First-principles data

| Formula | Space group | Theory | Volume [Å³ per atom] |
|---|---|---|---|
| CuIrS2 (copper iridium sulfide) | P21/m | GGA-PBEsol | 17.9 |